First-principles data

- gaseous Ru(acac)(CO), name: (acetylacetonato)(carbonyl)ruthenium: ωB97X-D3(BJ) zero-point vibrational energy (ZPVE) 3.333 eV
- Si(100)-2×1 with the dangling bond of every dimer atom saturated by one H, etch step (*Si)2(*SiH)SiH + HCl(g) → (*Si)(*SiH)SiHCl + *SiH (HCl breaking the Si-Si back bond; biaxially strained by +2%), cell area 1.23 nm²: HSE06-D3(BJ)//r2SCAN+rVV10 with a ωB97M-V cluster correction (remark: not checked against measurements) reactant adsorption energy (negative if bound) -0.21 eV, E_rxn (product minus isolated reactants) -0.39 eV
- single Mo adatom on Ta(110) with Ag in a quarter of its top layer: RPBE (remark: the same calculation in r2SCAN+rVV10 missed its lab check on metal adatoms; the added element's arrangement is assumed) energy of adsorption from the free atom (negative for stable adsorption) -4.090 eV
- a-InGaO (In:Ga = 1:2), Ga atom (bonded to 5 O; 3.75 Å from the defect) at an O vacancy (charge +2; the missing O was bonded to 2 In and 1 Ga; nearest metals Ga at 2.1 Å, In at 2.4 Å, In at 2.7 Å, Ga at 3.0 Å and Ga at 3.4 Å): LAK on r2SCAN geometries (remark: such values missed their lab check; a learned potential made the glass) ⁷¹Ga quadrupole coupling C_Q (eQV_zz/h) 23.3 MHz
- gas-phase reaction WCl4(OH)2 → WCl3(OH)2 + Cl: a collision-limit estimate on CCSD(T)//PBE0-D3(BJ) (remark: not checked against measurements) log10 of an upper bound on the high-pressure rate constant in s⁻¹ at 200 °C -6.4, log10 of an upper bound on the high-pressure rate constant in s⁻¹ at 300 °C -2.3, log10 of an upper bound on the high-pressure rate constant in s⁻¹ at 400 °C 0.7
- methylated amorphous SiO2 (a model of SiOCH), with 2.8 Si-CH3 and 1.4 OH per nm², reaction O-H* + RuCpEt(CO)2 → O-Ru(C5H5)(CO)2* + C2H6 (RuCpEt(CO)2 = dicarbonyl(cyclopentadienyl)(ethyl)ruthenium), 1.45 nm² cell: ωB97M-V//r2SCAN+rVV10 (remark: r2SCAN+rVV10 missed its lab check on barriers; a lower path may exist; one patch of a glass that a learned potential made; the slab may have a lower form) reaction barrier from the adsorbed state 1.52 eV, E_TS − E(separated reactants) 0.74 eV
- gaseous Rh(SiH3)(CO)2, name: dicarbonyl(silyl)rhodium: ωB97M-V//ωB97X-D3(BJ) Rh 4d character of the vertically ionized orbital 78 %, Rh 5s character of the vertically ionized orbital 12 %, Si 3p character of the vertically ionized orbital 6 %, rms radius of the hole orbital for vertical ionization 1.3 Å
- Si dangling bond back-bonded to three Si atoms near the SiO2/Si(001) interface (model 3), 0.8 Å into the Si from interface 2, total charge +1, reaction: Si-H + H in a bond of the channel → bare Si + H2: HISS (remark: one path at one site in one model; the H2 is bound to the site; the same calculation in HSE06 missed its lab check) E(TS) w.r.t. isolated neutral DB + gas-phase H2 + hole at E_VBM(Si) 0.40 eV, final-state energy minus the summed energies of the lone neutral dangling bond, gas-phase H2 and a hole at the Si valence band edge -0.04 eV
- pristine α-Al2O3(0001), C atom (bonded to H and 2 C, and to Al of the surface; one of 2 alike) of intact adsorbed MgCp2, at a coverage of 0.73/nm²: HSE06 ΔSCF on r2SCAN+rVV10 geometries (remark: its lab check passed, but had no case like this; partly dissociated, with a bond stretched by over 18%) C 1s XPS binding energy referred to the vacuum level of the surface before adsorption and calibrated to a single measured peak 289.05 eV
- the gas-phase reaction Al(OiPr)3 → AlH(OiPr)2 + Me2CO: transition-state theory on r2SCAN-D4//PBE0-D3(BJ) (remark: not checked against measurements; the saddle lies below the separated products) lg(k∞/s⁻¹) at T = 200 °C -0.3, lg(k∞/s⁻¹) at T = 300 °C 2.3, lg(k∞/s⁻¹) at T = 400 °C 4.2
- HCOOH on EtCp-precovered Ru(0001) (1.3 EtCp/nm²), supercell area of 1.59 nm²: rev-vdW-DF2 net adsorbate charge (Bader partitioning of the electron density) -0.12 e, Δφ on adsorption -0.27 eV, ω_max of the adsorbate (harmonic) 2978 cm⁻¹
- O-site F dopant in amorphous InGaZnO (In/Ga/Zn = 4/2/3), O site with d(O–Ga) = 1.88 Å, d(O–Zn) = 2.05, 2.06 Å and d(O–In) = 2.41 Å in the defect-free cell, ε_F at CBM, μ = ½E(F2) and ½E(O2): DFT-HSE06 (remark: a learned potential made the glass; not checked against measurements; one site in one model) E_form, charge state +1 -0.42 eV, E_form, charge state -1 0.80 eV